| Compound | Functional | Remark | Result |
|---|---|---|---|
| the reaction COOH* → CO2* + H* on Al/Ni-terminated NiAl(110) | harmonic transition-state theory on RPBE//rev-vdW-DF2 | - | decadic logarithm of the forward rate coefficient in s⁻¹ at 200 °C 1.1; decadic logarithm of the forward rate coefficient in s⁻¹ at 300 °C 3.1; decadic logarithm of the forward rate coefficient in s⁻¹ at 400 °C 4.5; log10 kb (s⁻¹ per site, unit coverages) at 300 °C 0.8 |
| reaction Ru(CH3)Cp(CO)* → RuCp(CO)* + CH3* on Ru(0001) | harmonic transition-state theory on RPBE//rev-vdW-DF2 | - | decadic logarithm of the forward rate coefficient in s⁻¹ at 200 °C 13.0; decadic logarithm of the forward rate coefficient in s⁻¹ at 300 °C 13.1; decadic logarithm of the forward rate coefficient in s⁻¹ at 400 °C 13.1; log10 kb (s⁻¹ per site, unit coverages) at 300 °C 4.9 |
| surface reaction cyclo[C(CHCH3)CCCHCH]* → cyclo[C(CHCH2)CCCHCH]* + H* over the Si-terminated (111) plane of NiSi2 | harmonic transition-state theory on r2SCAN+rVV10//rev-vdW-DF2 | the same calculation in rev-vdW-DF2 missed its lab check on barriers | decadic logarithm of the forward rate coefficient in s⁻¹ at 200 °C 2.3; decadic logarithm of the forward rate coefficient in s⁻¹ at 300 °C 4.3; decadic logarithm of the forward rate coefficient in s⁻¹ at 400 °C 5.7; log10 kb (s⁻¹ per site, unit coverages) at 300 °C 5.1 |
| dissociation of adsorbed CH2CCHCCH into adsorbed CH2CCHC and CH on Ni/Si-terminated NiSi(010) (lattice parameters b < a < c) | harmonic transition-state theory on rev-vdW-DF2 | this method missed its lab check on barriers | decadic logarithm of the forward rate coefficient in s⁻¹ at 200 °C -3.6; decadic logarithm of the forward rate coefficient in s⁻¹ at 300 °C -0.6; decadic logarithm of the forward rate coefficient in s⁻¹ at 400 °C 1.5; log10 kb (s⁻¹ per site, unit coverages) at 300 °C 0.1; log₁₀ of the surface reaction probability per collision from the gas phase at 300 °C 0.0 |